Computed values

r2SCAN+rVV10//rev-vdW-DF2 predicts that the reaction W((CH3)3CN)2(N(CH3)2)2* → W((CH3)3CN)2(CH3NCH2)(N(CH3)2)* + H* on Si-terminated tetragonal WSi2(112) (remark: this method puts whole depositions too far uphill) has a reaction energy relative to isolated adsorbed species, without coadsorbate interactions of -0.51 eV.
rev-vdW-DF2//r2SCAN+rVV10 gives the reaction MoCl5 → MoCl4* + Cl* on bare Ir(111) (1.02 nm² cell) (remark: not checked against measurements) a reaction energy to the adsorbed products, relative to the separated reactants of -3.61 eV.
r2SCAN+rVV10 gives the reaction Hf(MeCp)2Me(OMe) → C14H19HfO* + H* (by C-H scission; Hf(MeCp)2Me(OMe) = methoxo(methyl)bis(methylcyclopentadienyl)hafnium) at a full inhibitor layer of butylphosphonic acid (bound by BuPO3H2 → PC4H10O3* + ½ H2; 5.7 per nm²), less one molecule per cell, on bare Ru(0001) surface (surface cell area 1.57 nm²) (remark: not checked against measurements; a product has no bond to the surface, and might desorb; the reference layer relaxed to a lower form) a reaction energy to the adsorbed products, relative to the separated reactants of 0.53 eV.
optB88-vdW//r2SCAN+rVV10 predicts that the reaction Ta(NMe2)5 → Ta(NMe2)4* + NMe2* (Ta(NMe2)5 = pentakis(dimethylamido)tantalum) on bare Co(0001) surface (surface cell area 0.84 nm²) (remark: not checked against measurements) has a reaction energy from the separated reactants to the adsorbed products, with the surface annealed of -1.23 eV.
r2SCAN+rVV10 predicts that the reaction SiMe2(NMe2)2 → C6H17N2Si* + H* (by C-H scission; SiMe2(NMe2)2 = bis(dimethylamino)dimethylsilane) on bare TiSi2(001) in the C54 phase (surface cell area 1.57 nm²) (remark: not checked against measurements; other bonds change too; the slab has a lower form) has a reaction energy to the adsorbed products, relative to the separated reactants of -0.77 eV.
RPBE//rev-vdW-DF2 gives the loss of one H atom from adsorbed CH3C(CH3)NH to the Mo(110) surface, leaving CH3C(CH3)N* and H* (remark: not checked against measurements) a reaction energy relative to isolated adsorbed species, without coadsorbate interactions of -1.10 eV.
RPBE//rev-vdW-DF2 predicts that Al(CH2CHCH2)(CH3)2* dissociation into Al(CH2CHCH2)(CH3)* and CH3* on the Al/Ni-terminated NiAl(110) surface (remark: this method puts whole depositions too far uphill) has a reaction energy relative to isolated adsorbed species, without coadsorbate interactions of 0.00 eV.
RPBE//rev-vdW-DF2 gives scission of Al(CH3)2Br* into Al(CH3)2* and Br* on γ-TiAl(110) terminated by Al (remark: this method puts whole depositions too far uphill) a reaction energy relative to isolated adsorbed species, without coadsorbate interactions of 0.25 eV.
r2SCAN+rVV10//rev-vdW-DF2 predicts that (CH3)3CN* → CH3C(CH2)(CH3)N* + H* on the Si-terminated (10-11) surface of hexagonal MoSi2 (remark: not checked against measurements) has a reaction energy relative to isolated adsorbed species, without coadsorbate interactions of 0.11 eV.
r2SCAN+rVV10//rev-vdW-DF2 gives the surface reaction CHOH_ads → HCO_ads + H_ads on TiN(100), N/Ti termination (remark: not checked against measurements) a reaction energy relative to isolated adsorbed species, without coadsorbate interactions of -0.12 eV.
r2SCAN+rVV10 gives the reaction C3H7* → H* + C3H6(g) (β-hydride elimination; the group's β H atom goes to the Si atom that bore the alkyl) at the two atoms of one dimer (Si-C3H7 and Si-H) on otherwise clean Si(001)-2×1 (2.36 nm² cell) (remark: not checked against measurements) an energy of reaction to the separated products of 1.64 eV.
r2SCAN+rVV10 gives the etch step *WCl + *Cl → WCl2(g) (the W is an adatom, and takes Cl from the terrace) on W(110) at a terrace loading of 0.9 Cl/nm² (1.13 nm² supercell) (remark: not checked against measurements) a ΔEr for forming the adsorbed products, before they desorb of 0.02 eV.